## gas-phase reaction Ta(vinyl)Cl4 → TaCl4 + vinyl
ωB97M-V//PBE0-D3(BJ) results
remark: not checked against measurements
bond dissociation enthalpy at 298 K: 252.2 kJ/mol
Gibbs free energy change of the reaction at 298 K and 1 bar: 201 kJ/mol
Gibbs free energy change of the reaction at 500 K and 1 bar: 166 kJ/mol
Gibbs free energy change of the reaction at 700 K and 1 bar: 132 kJ/mol

## pristine tungsten (110) substrate, Cl atom (in Cl2MoO; bonded to Mo, and to 2 W of the surface) of the adsorbed product of the step MoO2Cl2 → MoOCl2* + O*, adsorbate coverage of 0.88 per nm²
PBEsol ΔSCF on r2SCAN+rVV10 geometries results
remark: its lab check passed, but had no case like this; the product may have lower forms
Cl 2p3/2 BE (vs. EF, one-point calibration to experiment): 199.03 eV

## perovskite (CaTiO3)_8 cell with Y occupying 1 and Nb occupying 1 of the Ti positions, stress-free P1 cell, most stable ordering found, pseudocubic frame with a ≤ b ≤ c
r2SCAN+rVV10 results
remark: this method missed its lab check; the cell is polar, so this may be a frozen ferroelectric's response
frequency of the soft mode polarized along a: 56 cm-1
ω_soft (E ∥ b): 64 cm-1
frequency of the soft mode polarized along c: 85 cm-1
fraction of the a-axis ionic permittivity due to the soft mode: 0.42
relative weight of the soft mode in the phonon part of the permittivity (E ∥ b): 0.53
proportion of the ionic dielectric response along c arising from the soft phonon: 0.18

## CHC* dissociation into CH* and C* on the Al/Ni-terminated NiAl(110) surface
optB88-vdW//rev-vdW-DF2 results
remark: not checked against measurements
reaction energy E_rxn, non-interacting separate adsorbates: 0.31 eV

## a bilayer of α-In2Se3 (fourfold side up) on α-In2Se3 (fourfold side down) midway between AbBcA BaCcB and AbBcA CbAaC stacking, sites lettered from the bottom, anions in capitals, doped by two symmetric gates, carriers at 300 K, atoms held fixed
r2SCAN+rVV10 results
remark: not checked against measurements
electronic free energy relative to AbBcA BaCcB stacking with 3×10¹³ electrons per cm²: 21.61 meV per unit cell

## a-SiO2 with a surface OH coverage of 4.1 per nm², reaction [C2H3O2]* + HfCp2Me2 → Me* + [C2H3O2]Hf(C5H5)2Me (HfCp2Me2 = bis(cyclopentadienyl)dimethylhafnium) at a full inhibitor layer of acetic acid (bound by AcOH + OH* → C2H3O2* + H2O; 3.4 per nm²), at a gas pressure of 10 Pa, in a 1.45 nm² simulation cell
transition-state theory on HSE06-D3(BJ)//r2SCAN+rVV10 results
remark: not checked against measurements; one patch of a glass that a learned potential made; the separated products may be too high; the slab has a lower form; with estimated vibrations
Arrhenius activation energy for product desorption into the gas phase at 250 °C: 0.79 eV
log10 of the rate coefficient for desorption of the gaseous product in s⁻¹ at 250 °C: 11.4

## the reaction CH3C(CH2)NC(CH3)NCCH3* → CH3CNC(CH3)NC(CH2)CH2* + H* on Ni-terminated δ-Ni2Si(100) (axes b < a < c)
harmonic transition-state theory on rev-vdW-DF2 results
remark: this method missed its lab check on barriers
200 °C forward rate constant, log10(k/s⁻¹): 4.9
300 °C forward rate constant, log10(k/s⁻¹): 6.3
400 °C forward rate constant, log10(k/s⁻¹): 7.3
log10(k_rev/s⁻¹) at 300 °C, per site at unit coverages: 8.1

## reaction Mo((CH3)3CN)2(NH3)* → Mo((CH3)3CN)(NH3)* + (CH3)3CN* on Mo/N-terminated β-Mo2N(001)
r2SCAN+rVV10//rev-vdW-DF2 results
remark: the same calculation in rev-vdW-DF2 missed its lab check; the program warned about an electronic state
activation barrier relative to the adsorbed reactant: 1.42 eV

## oxidation of the Si–Si bond in the silicon cluster model Si(SiH3)3-SiH3 by HO2⁻ in aqueous solution, 3 more waters included explicitly, 1 mol dm⁻³ etchant, oxidation proceeds stepwise
PBE0-D3(BJ)/SMD//B3LYP-D4 results
remark: this method missed its lab check
Δ‡G at 25 °C (greatest increase from the reactants or any preceding local minimum): 47.3 kJ/mol
base-10 logarithm of the per-bond Eyring rate in s⁻¹ at 25 °C and an etchant concentration of 1 mol L⁻¹: 4.5

## amorphous Al2O3 surface at a coverage of 7.2 OH per nm², N atom (bonded to 2 C and Si, and to Al of the surface) of intact adsorbed SiH(NMe2)3, adsorbate coverage of 0.90 per nm²
HSE06 ΔSCF on r2SCAN+rVV10 geometries results
remark: not checked against measurements; one small patch, and a learned potential made the glass; the surface is metastable, as it has a lower form
N 1s binding energy shift with respect to N bound to 2 C and one Si in gaseous tris(dimethylamino)silane: 1.26 eV

## gaseous Nb(nPr)F4
PBE0-D3(BJ) results
Nb-L bond length (L bound through C): 2.128 Å
min. d(Nb-F) (central atom–ligand): 1.847 Å
longest center-to-ligand Nb-F distance: 1.872 Å
intrinsic atomic orbital charge on the central Nb: 2.02 e
atoms-in-molecules (AIM) charge of the central Nb atom: 2.85 e

## ordered Hf0.5Zr0.5O2 [Pc], F on the O site (FO), polar orthorhombic phase, Hf and Zr in alternate (001) planes, charge 0, spin 1/2, on the O site with 1 Hf and 2 Zr at a mean 2.11 Å, about C1 symmetry, nucleus: F with 2 Zr at 2.20 to 2.30 Å, 1 Hf at 2.23 Å and 1 O at 2.47 Å, part of the defect, 2.2 Å from the atom with the most spin
HSE06 results
spin density integrated over the atom's Voronoi cell: 0.018 electrons
site-projected net spin of p character (PAW sphere): 0.001 electrons

## gas-phase reaction GaH2I → GaH + HI
transition-state theory on ωB97M-V//PBE0-D3(BJ) results
remark: not checked against measurements
log10 of the high-pressure-limit unimolecular rate constant k∞ in s⁻¹ at 200 °C: -8.9
log10 of the high-pressure-limit unimolecular rate constant k∞ in s⁻¹ at 300 °C: -4.9
log10 of the high-pressure-limit unimolecular rate constant k∞ in s⁻¹ at 400 °C: -2.1

## reaction Ru(dmbd)(CO)2* → Ru(CO)2* + dmbd* on Ru(0001), dmbd: 2,3-dimethylbutadiene
rev-vdW-DF2 results
remark: this method missed its lab check; an earlier saddle may be higher; only an estimate, as no saddle converged
activation barrier relative to the adsorbed reactant: 1.31 eV

## MoC [P-6m2], neutral vacant C site (VC), referenced to elemental C
r2SCAN+rVV10 on rescaled r2SCAN geometries results
remark: not checked against measurements
energy of formation: 2.13 eV

## dissociative (e,2e) reaction of gas-phase CH3CF2CH3 leading to neutral CH3CFCH3 and the F⁺ ion, parent molecule: 2,2-difluoropropane
r2SCAN-D4//ωB97X-D3(BJ) results
thermodynamic threshold energy at 0 K: 22.55 eV

## wurtzite GaN [P63mc], interstitial W, net spin 1 μB at charge +1 and 0 μB at charge 0
r2SCAN results
remark: the same atoms are lower as another defect; such values missed their lab check
emission bandwidth at 0 K for hole capture by a center of charge 0: 0.34 eV

## gas-phase dissociation tBu-amd⁺ (rearranged) → (CH3)3CNCNC(CH3)3 + CH3⁺, parent molecule: the neutral radical of the N,N'-di-tert-butylacetamidinato ligand
ωB97M-V//ωB97X-D3(BJ) results
remark: not checked against measurements
dissociation energy (T = 0 K): 5.24 eV

## amorphous In-Ga oxide (In:Ga = 1:1), Ga atom (neighbours O at 1.82, 1.83 and 1.90 Å; nearest metal Ga at 3.15 Å; 1.87 Å from the defect) with the most spin in its sphere at an O vacancy (charge +1; the missing O was bonded to 3 Ga; nearest metals Ga at 1.9 Å, Ga at 2.1 Å, Ga at 2.3 Å, Ga at 3.3 Å and In at 3.4 Å)
LAK on r2SCAN geometries results
remark: a learned potential made the glass; the structure isn't a minimum in HSE06; it may ionize in a larger cell; this form is never the stable one in HSE06
s-projected atomic spin population (PAW sphere): 0.087 electrons
spin-up minus spin-down p occupancy of the atom's PAW sphere: 0.086 electrons
l = 2 spin population in the atom's PAW augmentation sphere: 0.008 electrons

## Rh(C2H4)2(acac)(ads) → Rh(C2H4)2(ads) + acac(ads) on Rh(111), acac: acetylacetonate
RPBE//rev-vdW-DF2 results
remark: it probably has a faster way to split
transition-state energy referenced to the vapor-phase reactant: 0.85 eV

## amorphous In-Zn oxide (In:Zn = 1:5), O atom (bonded to 4 Zn; 3.02 Å from the defect) at an O vacancy (charge 0; the missing O was bonded to 1 In and 3 Zn; nearest metals Zn at 1.7 Å, Zn at 1.8 Å, Zn at 2.1 Å, In at 2.2 Å and Zn at 2.9 Å)
LAK on r2SCAN geometries results
remark: such values missed their lab check; a learned potential made the glass; it may ionize in a larger cell
¹⁷O C_Q: -2.43 MHz

## Br in place of one Ta atom 4.6 Å below the Ta(110) surface
rev-vdW-DF2 results
vertical offset of Br above the highest atoms of the clean substrate: -4.87 Å
Br off-centering distance: 0.32 Å
Br–Ta nearest-neighbour distance: 2.70 Å
net Bader charge of Br: -0.77 e
maximum host-atom displacement: 0.09 Å

## M-phase (P21/c) HfO2 (111) film with 5 layers of metal ions and vacuum on both sides, H2O uptake: 4 per 49 Å² per face
PBEsol on r2SCAN+rVV10 geometries results
remark: not checked against measurements
excess energy over the bulk monoclinic (P21/c) polymorph and free H2O molecules at 0 K: -72.3 meV per cation

## amorphous InGaZnO_x (In/Ga/Zn molar ratio 2/2/1), O atom (bonded to 2 Ga and 1 Zn; 2.71 Å from the defect) at interstitial H (charge -1; as H on metal; nearest metals In at 1.7 Å, Ga at 2.5 Å, Ga at 2.6 Å, Ga at 3.3 Å and Ga at 3.3 Å)
HSE06 on r2SCAN geometries results
remark: such values missed their lab check; a learned potential made the glass; the structure isn't a minimum in HSE06; usually not the lowest form at this charge
¹⁷O C_Q: 5.20 MHz

## aqueous cleavage of the As-O bond of As(OH)2-OAs(OH)2 (a cluster model of the native oxide of a III-V compound of As) by OH⁻, associative pathway, 3 additional explicit waters, etchant concentration 1 mol/L
r2SCAN-D4/SMD//B3LYP-D4 results
remark: this method missed its lab check
Δ‡G at 25 °C (greatest increase from the reactants or any preceding local minimum): 57.6 kJ/mol
base-10 logarithm of the per-bond Eyring rate in s⁻¹ at 25 °C and an etchant concentration of 1 mol L⁻¹: 2.7

## epitaxial Zn strained to the in-plane lattice of Ir(100)
r2SCAN+rVV10 results
remark: this method missed its lab check on wetting
per-atom energy of deposited monolayer 1 relative to the unstrained bulk metal (negative if the film wets the substrate): -1.18 eV
incremental formation energy per atom of layer 2 vs. unstrained bulk metal: 0.05 eV
incremental formation energy per atom of layer 3 vs. unstrained bulk metal: 0.03 eV
γ(1 ML/substrate) − γ(bare substrate), with μ_metal = E_bulk: -2.57 J/m2
mean adatom binding energy in the first ML, gas-phase atom reference (positive = bound): 2.86 eV
energy per atom to bury the first monolayer beneath the top substrate layer: 1.06 eV

## SiO2 on the (001) surface of Si0.75Ge0.25 constrained in plane to the silicon lattice, Si atom (bonded to 4 O at 1.61 to 1.64 Å; 3.3 Å from the defect's centre; 3.0 Å into the amorphous SiO2 from the interface) at interstitial H (charge +1; 4.5 Å into the amorphous SiO2 from the interface) in a stack
PBEsol ΔSCF on HSE06 geometries results
remark: atoms' shifts narrowly missed their lab check; one small model of the interface; the alloy is an ordered stand-in; the frozen core made Si's shifts 12% too large in test molecules; includes this model's interface dipole
Si 2p binding energy shift referenced to the average in the interior of defect-free Si0.75Ge0.25: 4.61 eV
ΔE_init(Si 2p) relative to the mean binding energy inside defect-free Si0.75Ge0.25: 2.38 eV
final-state contribution to the Si 2p binding-energy shift relative to the mean line inside defect-free Si0.75Ge0.25: 2.23 eV

## [Cu(C3H10N2)(H2O)]+ (solvent: water), trigonal planar, singlet, ligand bound by 2 amine N; ligand, in any protonation state: 1,3-diaminopropane
ωB97M-V/SMD//B3LYP-D4 with 12 explicit outer waters results
summed IAO partial charge of the outer waters: 0.14 e

## wurtzite AlN, Ge-H pair (Ge_Al–H_i), defect charge of 0
r2SCAN results
remark: such values missed their lab check, which had only other elements
Al 2p binding-energy shift from the defect-free crystal in the initial-state approximation (average of 2 atoms 2.2 Å from the defect center): 0.05 eV
Al 2p binding-energy shift from the defect-free crystal in the initial-state approximation (average of 2 atoms 2.7 Å from the defect center): 0.14 eV
Al 2p binding-energy shift from the defect-free crystal in the initial-state approximation (average of 2 atoms 3.3 Å from the defect center): -0.01 eV
Al 2p EB(defective) − EB(pristine) in the initial-state picture for an atom 3.4 Å from the defect centre: -0.01 eV
Al 2p EB(defective) − EB(pristine) in the initial-state picture for an atom 3.9 Å from the defect centre: -0.15 eV
Al 2p EB(defective) − EB(pristine) in the initial-state picture for an atom 4.4 Å from the defect centre: -0.18 eV

## In2O3 (amorphous), O atom (bonded to 4 In at 2.12 to 2.40 Å), defect-free quenched configuration #4
HSE06 on r2SCAN geometries results
remark: such values missed their lab check; a learned potential made the glass
¹⁷O C_Q: 3.64 MHz

## amorphous InGaZnO_x (In/Ga/Zn molar ratio 1/1/2), Zn atom (bonded to 4 O; 2.40 Å from the defect) at an O vacancy (charge +2; the missing O was bonded to 1 In, 1 Ga and 2 Zn; nearest metals Zn at 2.4 Å, Zn at 2.4 Å, Ga at 2.6 Å, Zn at 3.3 Å and Ga at 3.4 Å)
r2SCAN results
remark: not checked against measurements; a learned potential made the glass; includes a lasting rearrangement of the glass; without the cell's charged background, about 0.2 eV higher per unit of positive charge; with the core hole its sign may differ
initial-state ΔBE(Zn 1s) vs. the Zn mean in the defect-free film: 0.06 eV
Zn 1s binding energy shift without final-state effects, relative to the same atom in the absence of the defect: -0.11 eV

## amorphous InGaZnO4 generated with a cooling rate of 270 K/ps, In atom (with a share of the trapped electrons; neighbours O at 2.05, 2.13, 2.26 and 2.32 Å; nearest metal In at 2.76 Å; 2.5 Å from the defect) at interstitial H (charge -1; as a hydroxyl; nearest metals In at 2.5 Å, In at 2.5 Å, In at 2.8 Å, Zn at 2.8 Å and In at 3.0 Å)
r2SCAN results
remark: not checked against measurements; a learned potential made the glass; metals trap two of the electrons, and in HSE06 such forms are almost never as stable as charge +1; without the cell's charged background, about 0.2 eV higher per unit of positive charge; with the core hole its sign may differ
initial-state ΔBE(In 1s) vs. the In mean in the defect-free film: 0.08 eV
In 1s binding energy shift without final-state effects, relative to the same atom in the absence of the defect: -0.06 eV